Calculated properties

Within HSE06 hybrid DFT, CsHTe (space group #52) is found to have a calculated minimum vertical gap between the valence and conduction bands of 3.11 eV, a calculated band gap including spin-orbit coupling of 3.02 eV, a ρ_calc of 4.14 g/cc and an energy relative to competing phases of 40 meV/atom.

Within HSE06 hybrid DFT, CsLa2CuSe4 (space group #63) is found to have a calculated minimum vertical gap between the valence and conduction bands of 1.95 eV, a calculated band gap including spin-orbit coupling of 1.86 eV, a ρ_calc of 5.36 g/cc and an energy relative to competing phases of -18 meV/atom.

Within HSE06 hybrid DFT, NaCdInI3Br (space group #62) is found to have a calculated minimum vertical gap between the valence and conduction bands of 2.78 eV and a calculated band gap including spin-orbit coupling of 2.61 eV.

Within r2SCAN meta-GGA, Ag2HgGeSe2S2 (space group #1) (without spin polarization) is found to have a calculated minimum vertical gap between the valence and conduction bands of 0.76 eV.

Na4TeO5 (space group #2) was studied in HSE06 hybrid DFT, where its calculated minimum vertical gap between the valence and conduction bands equals 4.16 eV and its calculated band gap including spin-orbit coupling equals 4.03 eV.

Within r2SCAN meta-GGA, OsIrSiP7 (space group #4) is found to have a calculated minimum vertical gap between the valence and conduction bands of 1.57 eV.

Within r²SCAN+U, PtTi4O10 (space group #88) is found to have a calculated minimum vertical gap between the valence and conduction bands of 1.92 eV.

Within HSE06 hybrid DFT, Ga2ZrSe4 (space group #156) is found to have a calculated minimum vertical gap between the valence and conduction bands of 1.88 eV, a calculated band gap including spin-orbit coupling of 1.01 eV, a ρ_calc of 4.59 g/cc and an energy relative to competing phases of 1 meV/atom.

Within HSE06 hybrid DFT, ordered Sn0.75Ge0.25Se (space group #6) is found to have a calculated minimum vertical gap between the valence and conduction bands of 1.28 eV and a calculated band gap including spin-orbit coupling of 1.02 eV.

KLiCa2Mn2V4(PO4)6 (space group #1) was studied in r²SCAN+U, where its calculated minimum vertical gap between the valence and conduction bands equals 2.32 eV.

high-pressure clinoenstatite (MgSiO3) (space group C2/c) was studied in HSE06 hybrid DFT, where its calculated minimum vertical gap between the valence and conduction bands equals 6.78 eV. In experiments on MgSiO3 (enstatite, Pbca), the band gap is 8.8 eV (300 K, normal-incidence specular reflectance).

Within HSE06 hybrid DFT, V5S6 (space group #163) is found to have a calculated minimum vertical gap between the valence and conduction bands of 0.77 eV.

Within HSE06 hybrid DFT, Rb4Nb4SbO6(B2O5)3(BO3) (space group P1) is found to have a calculated minimum vertical gap between the valence and conduction bands of 4.73 eV and a calculated band gap including spin-orbit coupling of 4.68 eV.

potassium niobate (KNbO3) (space group #38) was studied in HSE06 hybrid DFT, where its calculated minimum vertical gap between the valence and conduction bands equals 4.36 eV and its calculated band gap including spin-orbit coupling equals 3.42 eV.

Within r²SCANh, LiBa2CaLaSi2N6 (space group #9) is found to have a calculated minimum vertical gap between the valence and conduction bands of 3.12 eV, a calculated band gap including spin-orbit coupling of 3.06 eV, a ρ_calc of 5.12 g/cc and an energy relative to competing phases of 56 meV/atom.

Cs3BS3 (space group #14) was studied in HSE06 hybrid DFT, where its calculated minimum vertical gap between the valence and conduction bands equals 3.54 eV and its calculated band gap including spin-orbit coupling equals 3.53 eV.

BiCu2SbSe4 (space group #31) was studied in HSE06 hybrid DFT, where its calculated minimum vertical gap between the valence and conduction bands equals 1.31 eV.

Within HSE06 hybrid DFT, Ru2NbIn (space group Fm-3m) is found to have a calculated minimum vertical gap between the valence and conduction bands of 0.61 eV and a calculated band gap including spin-orbit coupling of 0.07 eV.

Ga2Al4O9 (space group #15) was studied in HSE06 hybrid DFT, where its calculated minimum vertical gap between the valence and conduction bands equals 6.68 eV, its calculated band gap including spin-orbit coupling equals 6.50 eV, its ρ_calc equals 4.89 g/cc and its energy relative to competing phases equals 21 meV/atom.

Y2MgGeO6 (space group P21/c) was studied in HSE06 hybrid DFT, where its calculated minimum vertical gap between the valence and conduction bands equals 6.72 eV.

baryte (barium sulfate) was studied in r2SCAN meta-GGA, where its calculated minimum vertical gap between the valence and conduction bands equals 7.07 eV.

Ba2NF (space group #166) was studied in HSE06 hybrid DFT, where its calculated minimum vertical gap between the valence and conduction bands equals 1.85 eV and its calculated band gap including spin-orbit coupling equals 1.84 eV.

Ca3GeO4(O2) (space group Pnma) was studied in HSE06 hybrid DFT, where its calculated minimum vertical gap between the valence and conduction bands equals 5.05 eV.

Ra2InNbO6 (space group Fm-3m) was studied in HSE06 hybrid DFT, where its calculated minimum vertical gap between the valence and conduction bands equals 5.09 eV.